## minyulite (KAl2(PO4)2(OH)·4H2O)
r2SCAN+rVV10 results
absolute value of eQV_zz/h at the aluminum nucleus: 4.69 MHz
Al NQR frequency ν_NQR (highest line): 1.37 MHz
electric field gradient (EFG) Vzz at phosphorus nuclei: -0.56 ×10²¹ V/m²
quadrupole asymmetry parameter for phosphorus: 0.82

## orthorhombic TlNbV2O8 [Pnma]
DFT-r2SCAN results
average Bader volume per Tl atom: 30.0 Å³
average Bader volume per Nb atom: 8.9 Å³
average Bader volume per V atom: 7.6 Å³
average Bader volume per O atom: 16.1 Å³

## Sr8AuP5 [I-4]
r2SCAN+rVV10 results
E_form: -1.24 eV/atom

## tetragonal CaLaMg [P4/nmm]
DFT-r2SCAN results
closest Ca–Mg contact distance: 3.43 Å
closest La–Mg contact distance: 3.44 Å

## orthorhombic Lu2FeB6 [Pbam]
DFT-r2SCAN results
electric field gradient (EFG) Vzz at iron nuclei: 4.65 ×10²¹ V/m²
quadrupole asymmetry parameter for iron: 0.84

## hexagonal ordered W0.5Mo0.5SeS [P-6m2]
r2SCAN+rVV10 shifted to the HSE06 gap results
ordinary-ray index of refraction at a wavelength of 589 nm: 4.83
n (E ∥ c, λ = 589 nm): 3.34

## tetragonal Ag5Al4 [I4/mmm]
DFT-r2SCAN results
DOS at EF: 0.33 per eV per atom

## monoclinic Ca3Ce2TiP6 [C2/m]
DFT-r2SCAN results
average Bader charge of Ca: 1.44 e
average Bader charge of Ce: 1.70 e
average Bader charge of Ti: 1.68 e
average Bader charge of P: -1.56 e